Calculated properties

[DFT (PBE)] Ba2YNbO6 in Fm-3m, on the lattice of Ba2ScNbO6: εs = 41.9 [measured: unstrained Ba2YNbO6 (Fm-3m): static permittivity 29 (ceramic, 300 K, at 4.9 GHz)]